Relaxed structures from a DFT study of interstitial H at the (101) twin boundary in monoclinic HfO2

They can include metastable forms and reference structures, such as a clean host or a free molecule. Learned potentials proposed many of the starting structures, and made any amorphous part.

A periodic cell (HHf80O160, charge -1), relaxed in r2SCAN:
241
Lattice="5.1817 7.9432 0 -5.1817 7.9432 0 0 0 33.8204" pbc="T T T"
Hf -2.737 7.975 0.134
Hf 2.444 7.975 0.135
O -3.861 6.009 0.195
O 1.32 6.009 0.195
O -1.065 9.15 0.31
O 4.117 9.15 0.31
O -1.623 6.897 1.503
O 3.559 6.896 1.503
O 1.219 3.834 1.57
Hf -0.217 5.454 1.639
O 1.219 11.777 1.57
Hf -0.217 13.398 1.639
Hf 0.17 2.011 1.75
O -1.401 3.709 1.825
Hf 0.17 9.954 1.75
O -1.401 11.652 1.825
O -3.64 8.424 1.913
O 1.542 8.424 1.913
O -1.023 8.963 3.133
O 4.158 8.963 3.132
O 1.248 5.88 3.158
O 1.248 13.823 3.158
Hf -2.393 7.476 3.369
Hf 2.788 7.476 3.37
Hf 2.357 4.046 3.46
Hf 2.357 11.99 3.461
O 0.934 2.594 3.686
O -1.277 5.664 3.659
O 0.934 10.537 3.686
O -1.277 13.606 3.658
O -1.677 3.021 4.805
O -3.888 7.92 4.832
O 1.294 7.92 4.833
O -1.676 10.964 4.806
Hf -0.245 1.592 5.036
Hf -0.244 9.535 5.037
Hf 0.193 6.095 5.15
Hf 0.193 14.039 5.148
O -1.362 7.712 5.326
O 3.819 7.711 5.325
O 1.67 4.712 5.361
O 1.669 12.655 5.362
O 1.24 2.032 6.517
O -0.918 5.022 6.495
O 1.24 9.975 6.518
O -0.918 12.967 6.495
Hf -2.394 11.582 6.73
Hf 2.787 11.582 6.731
Hf -2.835 8.151 6.831
Hf 2.346 8.15 6.832
O -1.281 9.763 7.009
O 3.901 9.763 7.007
O -4.326 6.784 7.054
O 0.855 6.783 7.055
O 1.308 4.084 8.198
O -1.732 7.056 8.162
O 3.45 7.061 8.162
O 1.306 12.026 8.2
Hf -0.241 5.68 8.417
Hf -0.243 13.628 8.415
Hf 0.194 2.256 8.511
Hf 0.192 10.198 8.516
O -1.363 3.859 8.699
O -3.484 8.84 8.734
O 1.695 8.839 8.735
O -1.36 11.803 8.701
O -0.898 9.094 9.843
O 4.279 9.103 9.838
O -3.947 6.123 9.887
O 1.237 6.122 9.889
Hf -2.39 7.727 10.087
Hf 2.786 7.735 10.092
Hf 2.355 4.297 10.212
Hf 2.346 12.242 10.208
O 0.836 2.957 10.413
O -1.279 5.902 10.372
O 0.835 10.892 10.418
O -1.287 13.852 10.369
O -1.762 3.191 11.538
O -3.875 8.188 11.545
O -1.732 11.129 11.547
O 1.315 8.184 11.558
Hf -0.251 1.854 11.777
Hf -0.23 9.767 11.79
Hf 0.199 6.333 11.886
Hf 0.178 14.286 11.882
O -1.355 7.941 12.044
O 1.715 4.986 12.111
O 3.83 7.964 12.05
O 1.693 12.93 12.121
O 1.218 2.31 13.22
O -0.87 5.221 13.188
O 1.223 10.226 13.242
O -0.926 13.22 13.203
Hf -2.416 3.886 13.491
Hf -2.873 8.385 13.497
Hf -2.383 11.817 13.476
Hf 2.364 8.422 13.55
O -1.281 2.065 13.748
O -4.36 7.024 13.741
O 0.878 7.036 13.773
O -1.308 9.937 13.77
O -1.901 7.135 14.808
O 3.57 7.392 14.969
O 1.373 4.262 15.051
O 1.373 12.171 15.123
Hf -0.234 5.98 15.159
Hf -0.158 13.85 15.178
Hf 0.194 2.527 15.274
O -1.247 12.037 15.331
O -1.255 4.127 15.353
O -3.528 9.067 15.382
O 1.734 9.078 15.401
Hf 0.08 10.284 15.383
H -0.434 8.38 16.006
O 1.16 6.634 16.578
O -4.115 6.802 16.596
Hf -2.35 7.986 16.673
O 3.859 9.891 16.722
Hf 2.733 7.914 16.756
O -1.54 10.085 16.858
Hf -2.508 3.931 17.011
Hf -2.502 11.978 17.04
O -1.301 5.962 17.089
O -1.284 13.854 17.106
O 0.984 2.873 17.211
O 0.991 10.683 17.246
O 1.603 12.978 18.391
O 1.585 5.066 18.48
Hf 0.194 6.513 18.509
O -1.26 8.132 18.497
O 3.935 8.103 18.475
Hf 0.224 14.458 18.514
Hf -0.192 1.989 18.642
O 1.375 8.223 18.719
Hf -0.274 9.977 18.696
O -1.594 3.504 18.813
O -3.825 8.274 18.767
O -1.569 11.546 18.88
O 0.985 2.992 20.059
O -1.263 6.067 20.063
O 3.922 6.09 20.089
O 0.976 10.934 20.062
Hf -2.807 4.459 20.251
Hf 2.359 4.487 20.295
Hf -2.394 7.891 20.345
Hf 2.794 7.895 20.344
O -3.914 6.272 20.563
O 1.258 6.31 20.615
O -0.993 9.37 20.626
O 4.2 9.364 20.597
O -3.543 8.913 21.726
O 1.648 8.929 21.727
O -1.327 4.031 21.751
O -1.323 11.978 21.775
Hf 0.211 2.403 21.926
Hf 0.218 10.355 21.948
Hf -0.225 5.852 22.042
Hf -0.22 13.795 22.038
O 1.324 4.233 22.263
O -1.691 7.24 22.275
O 3.5 7.25 22.284
O 1.332 12.18 22.252
O -1.272 1.976 23.444
O -4.289 6.908 23.42
O 0.885 6.915 23.424
O -1.271 9.914 23.45
Hf -2.822 8.297 23.622
Hf 2.361 8.298 23.621
Hf -2.376 3.793 23.727
Hf -2.377 11.735 23.734
O 1.253 2.175 23.935
O 1.251 10.125 23.938
O -0.905 5.174 23.975
O -0.906 13.122 23.977
O 1.692 4.869 25.096
O -1.344 7.856 25.125
O 3.839 7.859 25.124
O 1.692 12.811 25.094
Hf 0.209 6.248 25.317
Hf 0.209 14.19 25.315
Hf -0.231 1.738 25.407
Hf -0.231 9.679 25.411
O -3.862 8.074 25.627
O 1.32 8.075 25.63
O -1.707 3.122 25.656
O -1.706 11.066 25.659
O 0.878 2.816 26.775
O -1.272 5.81 26.817
O 0.878 10.759 26.776
O -1.272 13.754 26.817
Hf 2.356 4.195 26.998
Hf 2.357 12.136 26.995
Hf -2.382 7.628 27.098
Hf 2.801 7.63 27.098
O 1.25 6.017 27.309
O -0.916 9.021 27.329
O 4.266 9.022 27.328
O 1.251 13.959 27.308
O -1.352 3.754 28.499
O -3.511 8.687 28.467
O 1.671 8.688 28.468
O -1.352 11.697 28.5
Hf 0.202 2.136 28.681
Hf 0.202 10.079 28.682
Hf -0.236 5.576 28.792
Hf -0.236 13.519 28.792
O 1.303 3.958 28.995
O -1.663 7.009 29.02
O 3.519 7.01 29.02
O 1.303 11.901 28.996
O -4.235 6.568 30.143
O 0.946 6.568 30.143
O -1.271 9.646 30.168
O 3.911 9.646 30.168
Hf -2.819 8.025 30.369
Hf 2.362 8.025 30.369
Hf -2.387 11.456 30.46
Hf 2.795 11.456 30.46
O -1.019 5.001 30.693
O -3.928 9.857 30.67
O 1.254 9.857 30.671
O -1.02 12.945 30.693
O 1.544 4.454 31.915
O 1.544 12.398 31.915
O -1.395 7.685 31.998
O 3.786 7.685 31.998
Hf 0.174 5.986 32.08
Hf 0.174 13.929 32.08
Hf -0.213 1.487 32.189
Hf -0.213 9.43 32.19
O -1.619 2.929 32.326
O -3.959 7.809 32.259
O 1.223 7.809 32.259
O -1.619 10.872 32.326
O -1.066 5.182 33.516
O -1.066 13.125 33.516
O 1.321 2.039 33.634
O 1.321 9.982 33.634
Hf 2.444 4.004 33.696
Hf 2.444 11.947 33.696

A periodic cell (HHf80O160, charge -1), relaxed in r2SCAN:
241
Lattice="5.1817 7.9432 0 -5.1817 7.9432 0 0 0 33.8204" pbc="T T T"
Hf -2.736 7.976 0.11
Hf 2.446 7.976 0.11
O -3.859 6.012 0.165
O 1.323 6.011 0.166
O -1.06 9.147 0.281
O 4.122 9.147 0.281
O 1.224 3.836 1.542
O -1.622 6.894 1.476
O 3.56 6.894 1.477
O 1.225 11.78 1.542
Hf -0.214 5.453 1.613
Hf -0.214 13.396 1.612
Hf 0.172 2.013 1.723
Hf 0.172 9.957 1.722
O -1.397 3.706 1.797
O -1.397 11.649 1.797
O -3.632 8.43 1.887
O 1.55 8.431 1.888
O 1.249 5.885 3.13
O -1.015 8.959 3.105
O 4.167 8.959 3.106
O 1.249 13.828 3.129
Hf -2.388 7.474 3.343
Hf 2.793 7.474 3.344
Hf 2.359 4.05 3.434
Hf 2.36 11.994 3.433
O -1.272 5.659 3.632
O -1.272 13.602 3.633
O 0.93 2.603 3.661
O 0.93 10.547 3.66
O -1.682 3.015 4.782
O -3.883 7.927 4.805
O 1.3 7.927 4.806
O -1.684 10.957 4.782
Hf -0.242 1.593 5.008
Hf -0.242 9.536 5.006
Hf 0.198 6.102 5.119
Hf 0.197 14.044 5.119
O 1.68 4.723 5.338
O -1.36 7.71 5.302
O 3.822 7.709 5.303
O 1.681 12.666 5.336
O 1.238 2.047 6.492
O -0.904 5.025 6.473
O 1.241 9.986 6.49
O -0.908 12.962 6.474
Hf -2.392 11.583 6.702
Hf 2.797 11.587 6.698
Hf -2.836 8.162 6.796
Hf 2.348 8.162 6.799
O -4.326 6.792 7.028
O 0.861 6.79 7.031
O -1.277 9.76 6.986
O 3.905 9.761 6.99
O -1.735 7.067 8.143
O 3.447 7.064 8.149
O 1.319 4.097 8.186
O 1.315 12.041 8.17
Hf -0.238 5.695 8.385
Hf -0.243 13.634 8.378
Hf 0.198 2.273 8.476
Hf 0.202 10.215 8.461
O -1.353 3.87 8.682
O -3.489 8.849 8.706
O 1.69 8.842 8.71
O -1.357 11.8 8.697
O -0.897 9.123 9.819
O 4.269 9.129 9.822
O -3.952 6.15 9.853
O 1.241 6.135 9.876
Hf -2.394 7.747 10.05
Hf 2.79 7.743 10.055
Hf 2.353 4.311 10.177
Hf 2.35 12.28 10.157
O 0.876 2.937 10.396
O -1.282 5.925 10.355
O 0.864 10.893 10.379
O -1.288 13.845 10.363
O -1.724 3.259 11.519
O -3.91 8.193 11.525
O 1.308 8.22 11.541
O -1.722 11.135 11.619
Hf -0.261 1.871 11.733
Hf -0.197 9.787 11.71
Hf 0.185 6.39 11.846
Hf 0.172 14.294 11.832
O -1.383 7.986 12.033
O 3.82 7.981 12.039
O 1.659 4.985 12.096
O 1.654 12.922 12.072
O 1.252 2.329 13.2
O -0.956 5.377 13.19
O 1.243 10.308 13.233
O -0.975 13.299 13.192
Hf -2.387 3.93 13.431
Hf -2.961 8.4 13.447
Hf -2.438 11.895 13.435
Hf 2.355 8.464 13.522
O -1.268 2.088 13.726
O -4.262 6.952 13.739
O 0.947 7.007 13.739
O -1.171 9.808 13.854
H -1.058 8.915 14.345
O -1.568 7.547 14.919
O 3.566 7.472 14.944
O 1.349 4.319 15.058
Hf -0.189 5.972 15.134
O 1.386 12.321 15.094
Hf -0.228 13.901 15.15
Hf 0.198 2.537 15.262
O -1.243 4.149 15.298
O -3.581 9.026 15.345
Hf 0.307 10.568 15.349
O -1.26 12.053 15.274
O 1.615 9.043 15.393
O -4.168 6.82 16.574
O 1.031 6.798 16.576
Hf 2.734 7.944 16.745
Hf -2.467 7.957 16.748
O -1.302 9.921 16.705
O 3.857 9.913 16.695
Hf -2.404 4.009 17.034
O -1.36 5.976 17.042
Hf -2.438 11.904 17.023
O 3.837 5.917 17.069
O 1.063 2.788 17.184
O 1.081 10.781 17.231
O 1.591 5.05 18.376
O 1.621 13.025 18.386
Hf 0.208 6.516 18.508
O -1.266 8.119 18.464
O 3.925 8.113 18.464
Hf 0.203 14.452 18.511
Hf -0.188 1.991 18.625
Hf -0.194 9.933 18.643
O -3.817 8.271 18.712
O 1.359 8.277 18.713
O -1.56 3.531 18.822
O -1.585 11.455 18.82
O 0.987 2.994 20.021
O -1.267 6.073 20.04
O 3.912 6.066 20.04
O 0.985 10.951 20.026
Hf -2.815 4.483 20.249
Hf 2.361 4.478 20.241
Hf -2.385 7.899 20.33
Hf 2.797 7.899 20.329
O -3.933 6.3 20.547
O 1.25 6.299 20.538
O -0.948 9.345 20.577
O 4.229 9.347 20.573
O -1.326 4.029 21.723
O -3.523 8.936 21.695
O 1.659 8.938 21.693
O -1.328 11.97 21.723
Hf 0.216 2.411 21.908
Hf 0.218 10.358 21.915
Hf -0.223 5.852 22.018
Hf -0.226 13.793 22.02
O 1.33 4.244 22.215
O -1.698 7.235 22.248
O 3.483 7.236 22.246
O 1.331 12.19 22.221
O -1.268 1.971 23.409
O -4.298 6.921 23.385
O 0.886 6.92 23.383
O -1.268 9.915 23.41
Hf -2.821 8.303 23.6
Hf 2.361 8.305 23.599
Hf -2.375 3.794 23.705
Hf -2.377 11.736 23.703
O 1.252 2.186 23.901
O -0.895 5.171 23.94
O 1.252 10.13 23.903
O -0.897 13.113 23.941
O 1.697 4.876 25.058
O -1.342 7.857 25.089
O 3.84 7.858 25.088
O 1.698 12.82 25.059
Hf 0.212 6.252 25.29
Hf 0.211 14.195 25.29
Hf -0.229 1.74 25.383
Hf -0.23 9.683 25.383
O -1.711 3.119 25.623
O -3.858 8.079 25.593
O 1.323 8.079 25.592
O -1.712 11.062 25.622
O 0.878 2.823 26.741
O 0.878 10.766 26.741
O -1.268 5.809 26.781
O -1.269 13.753 26.781
Hf 2.359 4.199 26.969
Hf 2.358 12.142 26.97
Hf -2.379 7.63 27.071
Hf 2.803 7.631 27.071
O 1.252 6.021 27.274
O -0.908 9.019 27.295
O 4.274 9.019 27.295
O 1.252 13.964 27.275
O -3.505 8.694 28.434
O 1.677 8.694 28.434
O -1.349 3.754 28.465
O -1.35 11.697 28.465
Hf 0.205 2.139 28.654
Hf 0.205 10.082 28.654
Hf -0.232 5.578 28.764
Hf -0.233 13.521 28.764
O 1.307 3.961 28.962
O -1.665 7.006 28.987
O 3.516 7.006 28.987
O 1.307 11.905 28.963
O -4.235 6.574 30.111
O 0.947 6.574 30.111
O -1.268 9.645 30.135
O 3.914 9.645 30.135
Hf -2.816 8.029 30.341
Hf 2.366 8.029 30.341
Hf -2.383 11.457 30.432
Hf 2.799 11.457 30.432
O -3.926 9.86 30.639
O 1.256 9.86 30.639
O -1.011 4.999 30.662
O -1.011 12.942 30.662
O 1.551 4.459 31.883
O 1.551 12.403 31.883
O -1.389 7.683 31.965
O 3.793 7.683 31.965
Hf 0.177 5.989 32.052
Hf 0.177 13.932 32.052
Hf -0.21 1.487 32.163
O -3.952 7.811 32.228
O 1.23 7.811 32.229
Hf -0.21 9.43 32.162
O -1.618 2.928 32.295
O -1.617 10.871 32.295
O -1.061 5.181 33.487
O -1.061 13.124 33.487
O 1.323 2.042 33.604
O 1.322 9.986 33.603
Hf 2.446 4.006 33.668
Hf 2.446 11.949 33.667

A periodic cell (HHf80O160, charge -1), relaxed in r2SCAN:
241
Lattice="5.1817 7.9432 0 -5.1817 7.9432 0 0 0 33.8204" pbc="T T T"
Hf -2.718 7.916 0.106
Hf 2.463 7.916 0.105
O -3.842 5.952 0.161
O 1.341 5.952 0.162
O -1.044 9.09 0.279
O 4.138 9.089 0.279
O 1.245 3.778 1.539
O -1.602 6.836 1.472
O 3.579 6.836 1.472
O 1.244 11.721 1.538
Hf -0.194 5.395 1.61
Hf -0.195 13.338 1.609
Hf 0.191 1.956 1.72
Hf 0.192 9.899 1.72
O -1.376 3.648 1.797
O -1.377 11.592 1.797
O -3.612 8.374 1.885
O 1.569 8.373 1.885
O 1.271 5.829 3.126
O -0.993 8.904 3.104
O 4.189 8.904 3.105
O 1.271 13.773 3.124
Hf -2.366 7.42 3.34
Hf 2.815 7.42 3.34
Hf 2.381 3.995 3.431
Hf 2.381 11.938 3.43
O -1.249 5.607 3.63
O -1.25 13.549 3.629
O 0.951 2.55 3.659
O 0.952 10.492 3.658
O -1.659 2.962 4.78
O -3.858 7.876 4.8
O 1.322 7.875 4.802
O -1.661 10.903 4.78
Hf -0.218 1.54 5.008
Hf -0.218 9.483 5.006
Hf 0.221 6.05 5.117
Hf 0.222 13.994 5.11
O 1.703 4.671 5.335
O -1.337 7.657 5.302
O 3.845 7.658 5.301
O 1.705 12.616 5.333
O 1.266 1.988 6.494
O -0.882 4.974 6.473
O 1.265 9.939 6.489
O -0.881 12.916 6.463
Hf -2.365 11.533 6.697
Hf 2.819 11.537 6.697
Hf -2.806 8.11 6.799
Hf 2.372 8.114 6.796
O -4.301 6.746 7.024
O 0.881 6.746 7.029
O -1.249 9.709 6.987
O 3.933 9.713 6.989
O -1.714 7.014 8.149
O 3.469 7.014 8.142
O 1.336 4.047 8.172
O 1.345 11.999 8.169
Hf -0.214 5.647 8.383
Hf -0.214 13.586 8.365
Hf 0.226 2.219 8.476
Hf 0.227 10.175 8.467
O -1.333 3.817 8.688
O -3.456 8.8 8.717
O 1.732 8.815 8.711
O -1.331 11.76 8.672
O -0.858 9.073 9.819
O 4.322 9.057 9.832
O -3.926 6.095 9.86
O 1.262 6.113 9.855
Hf 2.814 7.7 10.049
Hf -2.356 7.704 10.062
Hf -2.792 4.291 10.164
Hf 2.369 4.273 10.154
O -1.254 13.8 10.35
O 0.884 2.899 10.391
O -1.254 5.873 10.362
O 0.882 10.882 10.39
O -1.72 3.179 11.526
O 1.361 8.17 11.547
O -1.708 11.119 11.518
O -3.822 8.124 11.582
Hf -0.211 1.816 11.736
Hf -0.191 9.771 11.723
Hf 0.236 6.324 11.845
Hf 0.185 14.244 11.791
O -1.286 7.928 12.037
O 1.721 4.949 12.065
O 3.88 7.906 12.057
O 1.714 12.944 12.126
O 1.267 2.311 13.203
O -0.884 5.259 13.177
O 1.269 10.222 13.226
O -0.888 13.212 13.214
Hf -2.365 3.86 13.434
Hf -2.379 11.812 13.421
Hf 2.369 8.389 13.507
Hf -2.718 8.48 13.483
O -1.236 2 13.73
O 0.973 6.932 13.747
O -1.236 9.954 13.721
O -4.379 7.072 13.794
H 0.109 15.673 14.001
O -1.652 7.351 14.904
O 3.621 7.392 14.947
O 1.362 4.255 15.069
Hf -0.183 5.892 15.13
O 1.35 12.208 15.058
Hf -0.234 13.727 15.24
Hf 0.219 2.491 15.255
O -1.265 4.07 15.298
Hf 0.231 10.401 15.261
O -1.282 11.958 15.319
O -3.553 8.981 15.352
O 1.637 8.967 15.375
O -4.167 6.722 16.579
O 1.037 6.736 16.573
Hf -2.45 7.859 16.725
Hf 2.741 7.871 16.736
O -1.311 9.794 16.684
O 3.853 9.837 16.696
Hf -2.432 3.895 17.029
Hf -2.46 11.809 17.041
O -1.332 5.86 17.064
O -1.344 13.767 17.078
O 1.042 2.719 17.193
O 1.044 10.691 17.186
O 1.6 4.976 18.38
O 1.615 12.93 18.382
Hf 0.202 6.431 18.503
O -1.265 8.029 18.46
O 3.924 8.023 18.457
Hf 0.215 14.374 18.533
Hf -0.194 1.902 18.63
Hf -0.184 9.841 18.624
O -3.819 8.192 18.719
O 1.363 8.198 18.713
O -1.576 3.432 18.818
O -1.59 11.352 18.818
O 0.98 2.92 20.02
O -1.265 5.986 20.042
O 0.983 10.867 20.017
O -1.266 13.923 20.041
Hf -2.813 4.395 20.246
Hf 2.364 4.394 20.247
Hf -2.377 7.819 20.328
Hf 2.796 7.814 20.329
O -3.929 6.216 20.542
O 1.254 6.216 20.54
O -0.939 9.255 20.574
O 4.234 9.256 20.574
O -1.323 3.945 21.722
O -3.514 8.86 21.692
O 1.667 8.86 21.692
O -1.325 11.888 21.721
Hf 0.219 2.33 21.909
Hf 0.221 10.275 21.908
Hf -0.22 5.77 22.018
Hf -0.222 13.712 22.022
O 1.335 4.163 22.214
O -1.696 7.152 22.247
O 3.484 7.15 22.246
O 1.335 12.109 22.215
O -4.295 6.846 23.381
O 0.888 6.845 23.38
O -1.262 9.835 23.408
O 3.919 9.834 23.409
Hf -2.814 8.226 23.598
Hf 2.367 8.227 23.599
Hf -2.37 3.714 23.703
Hf -2.371 11.656 23.703
O 1.258 2.109 23.899
O -0.887 5.089 23.939
O 1.258 10.053 23.899
O -0.887 13.031 23.94
O 1.707 4.804 25.056
O -1.334 7.781 25.087
O 3.847 7.781 25.088
O 1.708 12.748 25.056
Hf 0.219 6.177 25.286
Hf 0.219 14.12 25.288
Hf -0.222 1.665 25.382
Hf -0.222 9.608 25.381
O -1.707 3.041 25.621
O -3.85 8.004 25.59
O 1.331 8.004 25.589
O -1.707 10.984 25.621
O 0.884 2.753 26.737
O 0.884 10.696 26.737
O -1.259 5.736 26.779
O -1.259 13.678 26.779
Hf 2.368 4.127 26.967
Hf 2.368 12.07 26.967
Hf -2.369 7.558 27.068
Hf 2.812 7.558 27.068
O 1.261 5.95 27.271
O -0.895 8.945 27.294
O 4.286 8.945 27.294
O 1.262 13.894 27.271
O -3.491 8.627 28.431
O 1.69 8.627 28.431
O -1.339 3.684 28.464
O -1.339 11.626 28.464
Hf 0.216 10.013 28.65
Hf 0.216 2.07 28.65
Hf -0.221 5.509 28.762
Hf -0.222 13.451 28.762
O 1.318 3.893 28.959
O -1.656 6.935 28.985
O 3.525 6.935 28.984
O 1.318 11.836 28.959
O -4.225 6.51 30.107
O 0.957 6.51 30.107
O -1.255 9.577 30.133
O 3.926 9.576 30.133
Hf -2.802 7.963 30.338
Hf 2.38 7.963 30.338
Hf -2.37 11.39 30.428
Hf 2.812 11.39 30.428
O -3.913 9.795 30.635
O 1.268 9.795 30.635
O -0.997 4.932 30.659
O -0.997 12.875 30.659
O 1.567 4.397 31.88
O 1.567 12.34 31.88
Hf 0.192 5.925 32.049
O -1.375 7.62 31.965
O 3.807 7.619 31.965
Hf 0.192 13.869 32.048
Hf -0.195 1.424 32.16
O -3.937 7.748 32.225
O 1.245 7.748 32.225
Hf -0.195 9.367 32.16
O -1.603 2.864 32.291
O -1.603 10.807 32.291
O -1.043 5.118 33.485
O -1.043 13.061 33.484
O -3.843 9.925 33.6
O 1.339 9.924 33.6
Hf 2.463 3.945 33.663
Hf 2.464 11.888 33.663

A periodic cell (HHf80O160, charge -1), relaxed in r2SCAN:
241
Lattice="5.1817 7.9432 0 -5.1817 7.9432 0 0 0 33.8204" pbc="T T T"
Hf -2.668 7.958 0.132
Hf 2.514 7.959 0.132
O -3.792 5.993 0.196
O 1.39 5.992 0.197
O -0.996 9.136 0.312
O 4.186 9.136 0.312
O -1.551 6.882 1.506
O 3.631 6.882 1.506
O 1.292 3.817 1.572
Hf -0.146 5.44 1.638
O 1.291 11.761 1.572
Hf -0.145 13.383 1.638
Hf 0.242 1.994 1.749
Hf 0.242 9.937 1.749
O -1.327 3.694 1.832
O -1.327 11.637 1.832
O -3.57 8.406 1.915
O 1.611 8.406 1.915
O -0.953 8.951 3.138
O 4.229 8.952 3.138
O 1.319 5.864 3.162
O 1.319 13.807 3.162
Hf -2.322 7.463 3.37
Hf 2.86 7.463 3.369
Hf 2.428 4.033 3.46
Hf 2.428 11.976 3.46
O 1.012 2.574 3.689
O -1.207 5.652 3.664
O 1.012 10.518 3.688
O -1.207 13.595 3.664
O -1.599 3.014 4.812
O -3.815 7.905 4.838
O 1.366 7.906 4.838
O -1.6 10.957 4.812
Hf -0.172 1.581 5.038
Hf -0.172 9.524 5.038
Hf 0.265 6.083 5.149
Hf 0.265 14.026 5.15
O -1.289 7.702 5.333
O 3.893 7.702 5.332
O 1.733 4.691 5.365
O 1.734 12.634 5.365
O 1.312 2.018 6.527
O -0.854 5.025 6.504
O 1.312 9.962 6.526
O -0.854 12.967 6.504
Hf -2.32 3.632 6.733
Hf -2.32 11.575 6.732
Hf -2.763 8.139 6.837
Hf 2.418 8.139 6.834
O -1.211 9.755 7.017
O 3.971 9.755 7.016
O -4.243 6.761 7.058
O 0.938 6.762 7.058
O 1.38 4.074 8.206
O -1.649 7.066 8.179
O 3.534 7.064 8.176
O 1.38 12.017 8.207
Hf -0.174 5.684 8.422
Hf -0.171 13.625 8.423
Hf 0.269 2.247 8.516
Hf 0.269 10.188 8.517
O -1.283 3.859 8.709
O -3.432 8.81 8.742
O 1.751 8.81 8.738
O -1.283 11.801 8.708
O -3.872 6.121 9.9
O 1.309 6.121 9.895
O -0.847 9.112 9.861
O 4.335 9.117 9.858
Hf -2.324 7.734 10.112
Hf 2.863 7.732 10.102
Hf -2.765 4.296 10.207
Hf 2.417 4.298 10.203
O 0.951 2.905 10.413
O -1.217 5.916 10.389
O 0.948 10.848 10.412
O -1.212 13.857 10.389
O -1.627 11.187 11.55
O -1.625 3.247 11.552
O -3.797 8.172 11.591
O 1.384 8.174 11.577
Hf -0.162 1.842 11.79
Hf -0.171 9.785 11.79
Hf 0.266 6.348 11.9
Hf 0.273 14.295 11.903
O 1.697 4.915 12.099
O -1.275 7.972 12.087
O 3.916 7.97 12.07
O 1.694 12.857 12.105
O -0.933 5.37 13.228
O 1.308 10.227 13.246
O -0.926 13.314 13.233
O 1.314 2.267 13.263
Hf -2.334 3.892 13.475
Hf -2.328 11.84 13.47
Hf -2.756 8.404 13.613
Hf 2.42 8.406 13.561
O -1.216 2.073 13.746
O -4.125 6.918 13.791
O 1.041 6.925 13.77
O -1.217 10.008 13.757
O 1.42 4.264 15.032
O -1.507 7.479 15.048
O 3.683 7.486 14.99
O 1.413 12.166 15.108
Hf -0.144 5.933 15.184
Hf -0.162 13.883 15.19
Hf 0.255 2.508 15.288
O -1.212 4.116 15.331
Hf 0.24 10.412 15.304
O -1.194 12.054 15.337
O 1.653 8.967 15.387
O -3.533 9.006 15.462
O 1.117 6.729 16.599
O -4.085 6.764 16.604
O -1.305 9.926 16.746
O 3.888 9.897 16.723
Hf 2.789 7.911 16.807
Hf -2.398 7.889 16.882
Hf -2.438 3.933 17.043
O -1.25 5.881 17.111
Hf -2.39 11.921 17.058
O -1.28 13.885 17.076
O 1.04 2.921 17.194
O 1.143 10.591 17.199
O 1.731 5.078 18.439
O 1.458 12.771 18.401
H -2.798 6.774 18.537
O -1.067 8.128 18.474
O 4.038 8.094 18.479
Hf -0.145 2.021 18.647
Hf 0.286 6.463 18.553
Hf 0.411 14.506 18.56
O 1.499 8.184 18.738
Hf -0.123 9.952 18.673
O -1.541 3.557 18.822
O -3.801 8.569 18.789
O -1.508 11.449 18.844
O 0.988 3.08 20.067
O -1.167 6.022 20.072
O 1.103 10.841 20.084
O -1.159 14.007 20.087
Hf -2.767 4.444 20.251
Hf 2.445 4.468 20.293
Hf -2.328 7.853 20.257
Hf 2.895 7.871 20.351
O -0.933 1.435 20.594
O -3.843 6.28 20.569
O 1.34 6.269 20.601
O -0.912 9.337 20.596
O -3.476 8.906 21.689
O 1.712 8.871 21.736
O -1.281 4.015 21.762
O -1.256 11.944 21.761
Hf 0.284 2.391 21.923
Hf 0.282 10.3 21.934
Hf -0.164 5.827 22.039
Hf -0.157 13.763 22.044
O -1.62 7.229 22.239
O 1.382 12.154 22.238
O 1.399 4.221 22.275
O 3.579 7.228 22.288
O -1.203 1.953 23.442
O -4.216 6.88 23.413
O 0.954 6.886 23.425
O -1.205 9.89 23.447
Hf -2.749 8.273 23.579
Hf 2.426 8.271 23.623
Hf -2.313 3.767 23.718
Hf -2.311 11.708 23.732
O 1.322 2.149 23.925
O 1.319 10.097 23.934
O -0.85 5.16 23.972
O -0.845 13.101 23.972
O 1.754 4.842 25.097
O -1.28 7.835 25.114
O 3.908 7.836 25.124
O 1.752 12.783 25.09
Hf 0.273 6.224 25.311
Hf 0.279 14.17 25.312
Hf -0.159 1.713 25.398
Hf -0.168 9.653 25.404
O -3.797 8.051 25.622
O 1.386 8.052 25.63
O -1.635 3.103 25.65
O -1.636 11.045 25.659
O 0.946 2.792 26.773
O -1.208 5.79 26.814
O 0.946 10.732 26.774
O -1.204 13.732 26.816
Hf 2.422 4.172 26.994
Hf 2.424 12.112 26.987
Hf -2.318 7.607 27.087
Hf 2.869 7.607 27.095
O -3.864 5.993 27.305
O 1.317 5.995 27.309
O -0.852 8.999 27.325
O 4.33 9.004 27.325
O -1.285 3.734 28.498
O -3.445 8.664 28.465
O 1.738 8.664 28.468
O -1.285 11.676 28.5
Hf 0.268 2.114 28.675
Hf 0.269 10.056 28.676
Hf -0.171 5.556 28.788
Hf -0.168 13.497 28.788
O 1.369 3.937 28.995
O -1.595 6.99 29.017
O 3.589 6.99 29.02
O 1.369 11.879 28.994
O -4.168 6.546 30.143
O 1.013 6.546 30.144
O -1.203 9.625 30.168
O 3.978 9.626 30.168
Hf -2.752 8.004 30.363
Hf 2.43 8.004 30.366
Hf -2.319 11.435 30.457
Hf 2.862 11.436 30.456
O -0.955 4.983 30.694
O -3.86 9.837 30.67
O 1.322 9.837 30.671
O -0.954 12.926 30.694
O 1.611 4.434 31.916
O 1.611 12.377 31.916
O -1.329 7.667 32.001
O 3.853 7.667 32.002
Hf 0.241 5.967 32.077
Hf 0.242 13.91 32.077
Hf -0.145 1.468 32.186
Hf -0.145 9.411 32.187
O -1.55 2.911 32.325
O -3.891 7.79 32.258
O 1.29 7.79 32.259
O -1.55 10.854 32.325
O -0.996 5.163 33.519
O -0.996 13.107 33.519
O -3.79 9.962 33.636
O 1.392 9.962 33.636
Hf 2.513 3.986 33.694
Hf 2.514 11.928 33.693
